Calculated properties

Within RPBE on r2SCAN geometries, the recoil ejection of GeF from the surface of clean Ge(100)-p(2×2) buckled-dimer surface after addition of 1.6 HF per nm² (surface-normal impulse toward the vacuum on all of GeF, linked to the slab by 3 Ge–Ge bonds, its Ge located 1.68 Å below the uppermost atom, 1.28 nm² cell at 0 K) (remark: the same calculation in r2SCAN missed its lab check on differences between elements' cohesive energies) is found to have a frozen-atom removal energy (to take neutral GeF far away with every atom frozen) of 3.94 eV.